Computed values

We ran r2SCAN+rVV10 on BaCu2BiSb [P4/nmm, tetragonal] and found that its unscreened intraband plasma energy is 4.49 eV, its lowest unscreened intraband plasma energy over electric-field directions is 2.26 eV, its energy of the lowest plasmon mode is 11.95 eV, its αs (opaque sample) is 49 %, its visible transmittance T_vis at a film thickness of 10 nm is 30 % and its spectral extent of optical hyperbolicity is 0.32 eV.
When Ta3InB2 [P6_3/mmc, hexagonal] is calculated with r2SCAN, the unscreened intraband plasma energy is 3.11 eV, the lowest unscreened intraband plasma energy over electric-field directions is 2.94 eV, the energy of the lowest plasmon mode is 20.03 eV, the αs (opaque sample) is 48 %, the visible transmittance T_vis at a film thickness of 10 nm is 25 % and the spectral extent of optical hyperbolicity is 0.00 eV.
When MgRh2PdC [P4/mmm, tetragonal] is calculated with r2SCAN, the unscreened intraband plasma energy is 2.36 eV, the lowest unscreened intraband plasma energy over electric-field directions is 2.25 eV, the energy of the lowest plasmon mode is 13.87 eV, the plasmonic figure of merit −ε′/ε″ at 633 nm is 0.19, the αs (opaque sample) is 42 % and the visible transmittance T_vis at a film thickness of 10 nm is 25 %.
We ran r2SCAN on Ti2S [Pnnm, orthorhombic] and found that its unscreened intraband plasma energy is 2.23 eV, its lowest unscreened intraband plasma energy over electric-field directions is 1.89 eV, its energy of the lowest plasmon mode is 21.29 eV, its plasmonic figure of merit −ε′/ε″ at 633 nm is 0.01, its αs (opaque sample) is 42 % and its visible transmittance T_vis at a film thickness of 10 nm is 22 %.
When MoRh6Ir2 [C2/m, monoclinic] is calculated with r2SCAN, the unscreened intraband plasma energy is 5.10 eV, the lowest unscreened intraband plasma energy over electric-field directions is 4.50 eV, the energy of the lowest plasmon mode is 9.30 eV, the plasmonic figure of merit −ε′/ε″ at 633 nm is 0.66, the αs (opaque sample) is 21 % and the visible transmittance T_vis at a film thickness of 10 nm is 8 %.
When ScRh4CuIn2 [P4/mmm, tetragonal] is calculated with r2SCAN, the unscreened intraband plasma energy is 3.73 eV, the lowest unscreened intraband plasma energy over electric-field directions is 3.24 eV, the energy of the lowest plasmon mode is 12.85 eV, the αs (opaque sample) is 45 %, the visible transmittance T_vis at a film thickness of 10 nm is 20 % and the spectral extent of optical hyperbolicity is 0.00 eV.
We ran r2SCAN+rVV10 on Ba2Pt4AgBi3 [P-4m2] and found that its unscreened intraband plasma energy is 3.91 eV, its lowest unscreened intraband plasma energy over electric-field directions is 3.04 eV, its energy of the lowest plasmon mode is 11.22 eV, its αs (opaque sample) is 48 %, its visible transmittance T_vis at a film thickness of 10 nm is 28 % and its spectral extent of optical hyperbolicity is 0.00 eV.
When SrGaSi [Pmmm, orthorhombic] is calculated with r2SCAN, the unscreened intraband plasma energy is 3.85 eV, the lowest unscreened intraband plasma energy over electric-field directions is 2.84 eV, the energy of the lowest plasmon mode is 12.81 eV, the αs (opaque sample) is 57 %, the visible transmittance T_vis at a film thickness of 10 nm is 37 % and the spectral extent of optical hyperbolicity is 0.00 eV.
When Ti3Pd2Al3 [Immm, orthorhombic] is calculated with r2SCAN, the unscreened intraband plasma energy is 2.60 eV, the lowest unscreened intraband plasma energy over electric-field directions is 2.14 eV, the energy of the lowest plasmon mode is 15.32 eV, the plasmonic figure of merit −ε′/ε″ at 633 nm is 0.05, the αs (opaque sample) is 42 % and the visible transmittance T_vis at a film thickness of 10 nm is 23 %.
When NiPtZnAl [F-43m, cubic] is calculated with r2SCAN, the unscreened intraband plasma energy is 7.36 eV, the energy of the lowest plasmon mode is 18.26 eV, the plasmonic figure of merit −ε′/ε″ at 633 nm is 0.54, the αs (opaque sample) is 34 %, the visible transmittance T_vis at a film thickness of 10 nm is 40 % and the mean interband ε″ (800–2500 nm) is 8.6.
We ran r2SCAN on Rh3Sn2 [P-3m1] and found that its unscreened intraband plasma energy is 4.28 eV, its lowest unscreened intraband plasma energy over electric-field directions is 3.38 eV, its energy of the lowest plasmon mode is 18.00 eV, its αs (opaque sample) is 45 %, its visible transmittance T_vis at a film thickness of 10 nm is 26 % and its spectral extent of optical hyperbolicity is 0.00 eV.
When Ca4GaSn [C2/c] is calculated with r2SCAN, the unscreened intraband plasma energy is 2.24 eV, the lowest unscreened intraband plasma energy over electric-field directions is 0.92 eV, the energy of the lowest plasmon mode is 11.05 eV, the αs (opaque sample) is 50 %, the visible transmittance T_vis at a film thickness of 10 nm is 32 % and the spectral extent of optical hyperbolicity is 0.16 eV.
We ran r2SCAN on Sc8C5 [C2/m, monoclinic] and found that its unscreened intraband plasma energy is 1.42 eV, its lowest unscreened intraband plasma energy over electric-field directions is 1.09 eV, its energy of the lowest plasmon mode is 14.30 eV, its αs (opaque sample) is 61 %, its visible transmittance T_vis at a film thickness of 10 nm is 39 % and its spectral extent of optical hyperbolicity is 0.00 eV.
We ran r2SCAN on ScCo4Cu [F-43m, cubic] and found that its unscreened intraband plasma energy is 4.44 eV, its energy of the lowest plasmon mode is 11.07 eV, its plasmonic figure of merit −ε′/ε″ at 633 nm is 0.56, its αs (opaque sample) is 35 %, its visible transmittance T_vis at a film thickness of 10 nm is 24 % and its mean interband ε″ (800–2500 nm) is 51.
We ran r2SCAN on BaNiCuGa [R3m, rhombohedral] and found that its unscreened intraband plasma energy is 4.78 eV, its lowest unscreened intraband plasma energy over electric-field directions is 2.42 eV, its energy of the lowest plasmon mode is 10.34 eV, its plasmonic figure of merit −ε′/ε″ at 633 nm is 0.29, its αs (opaque sample) is 42 % and its visible transmittance T_vis at a film thickness of 10 nm is 38 %.
When Mg4In4Sn [I4/mmm, tetragonal] is calculated with r2SCAN, the unscreened intraband plasma energy is 7.62 eV, the lowest unscreened intraband plasma energy over electric-field directions is 7.16 eV, the energy of the lowest plasmon mode is 11.70 eV, the plasmonic figure of merit −ε′/ε″ at 633 nm is 1.3, the αs (opaque sample) is 15 % and the visible transmittance T_vis at a film thickness of 10 nm is 12 %.